Calculated properties

rhombohedral Li4TaNb3O12 (#146) was studied in r2SCAN meta-GGA, where its V/N equals 11 Å³/atom.
Within HSE06 hybrid DFT, monoclinic CuAuGa2Te4 (#7) is found to have a V/N of 29 Å³/atom.